Calculated properties

The Zn_Mg defect (site 1 of 2) in Mg3 O2 Sc9 (space group No. 164) (1 out of 6) was studied in BEEF-vdW, where its density of states within about 0.4 eV of the Fermi level equals 0.977 states/eV per atom. a Nb3 Ta10(010) slab (space group No. 2) (16.2 Å slab) was studied in SG4, where its density of states within about 0.2 eV of the Fermi level equals 1.330 states/eV per atom.